Calculated properties

Compound	Symmetry	Case	Functional	Remark	Ionization potential [eV]
(11-20) rhombohedral RaRhF<sub>6</sub> surface	#166	d<sub>slab</sub> = 7.6 Å	r2SCAN meta-GGA	-	7.30
MgSn2O3	Pmmn	sheet, 1 layer	rVV10	-	5.37
RbK2Cl3	Immm, #71	(010) slab, 12.7 Å film	DFT (PBEsol)	-	6.16
(110) cubic Cs<sub>2</sub>LiFeCl<sub>6</sub> surface	#225	d<sub>slab</sub> = 10.6 Å	r2SCAN+rVV10	not the ground state	6.68
(010) orthorhombic Pb<sub>4</sub>SnSe<sub>2</sub>Te<sub>3</sub> surface	#44	d<sub>slab</sub> = 6.3 Å	HSE06 hybrid DFT	-	4.51
orthorhombic Ga<sub>2</sub>SeS	#31	2D form, 1 ML	sX-LDA	-	6.54
(110) tetragonal Ag<sub>2</sub>SiAs<sub>2</sub> surface	#122	d<sub>slab</sub> = 7.2 Å	DFT (PBEsol)	-	4.95
BeTl2SiTe4	I-42m	(100) surface, 4.2 Å film	DFT (PBEsol)	-	5.19
(100) orthorhombic BaSr<sub>2</sub>RhO<sub>5</sub> surface	#71	d<sub>slab</sub> = 3.8 Å	HSE06 hybrid DFT	-	3.56
(100) tetragonal CsKS surface	#129	d<sub>slab</sub> = 7.6 Å	MVS	-	2.96
monoclinic AsSe<sub>2</sub>	#5	2D form, 1 ML	HSE03	-	5.71
BiSb2GaTe6	Cm	sheet, 1 layer	PBEsol+D3(BJ)	-	4.88
(101) tetragonal Lu<sub>2</sub>MoO<sub>6</sub> surface	#121	d<sub>slab</sub> = 11.6 Å	DFT (PBEsol)	-	6.46
(010) monoclinic LiVTiSe<sub>4</sub> surface	#8	d<sub>slab</sub> = 6.9 Å	r2SCAN meta-GGA	-	5.52
Hg2SSe	I-42d	(110) surface, 8.5 Å film	HISS	-	6.22
Cs2TeCl4I2	I4/mmm	(101) surface, 12.5 Å film	HISS+SOC	-	6.33
(10-10) hexagonal Cd<sub>3</sub>SSe<sub>2</sub> surface	#186	d<sub>slab</sub> = 7.3 Å	DFT (PBEsol)	-	5.70
Te2SeO7	Pmn21	sheet, 2 layers	HSE06+D3(BJ)	-	9.07
Cs2PbF6	P-3m1	(11-20) surface, 9.6 Å film	DFT (PBEsol)	-	8.21
(010) monoclinic Cd<sub>5</sub>S<sub>3</sub>Se<sub>2</sub> surface	#8	d<sub>slab</sub> = 4.2 Å	optB88-vdW	-	5.94
monoclinic Al<sub>2</sub>Se<sub>5</sub>	#12	2D form, 1 ML	r2SCAN+D3(BJ)	-	5.70
(010) monoclinic B<sub>4</sub>PAs<sub>2</sub>Sb surface	#8	d<sub>slab</sub> = 6.8 Å	PBEsol+D3(BJ)	-	5.29
AgInSe<sub>2</sub>	-	(11-20) slab, ~9 Å thick, indexed on the ordered crystal's axes, outermost Se replaced by Te	r2SCAN meta-GGA	-	5.53
(100) wurtzite-derived orthorhombic ZnSnN<sub>2</sub> surface	#33	d<sub>slab</sub> = 8.8 Å	DFT (PBEsol)	-	5.12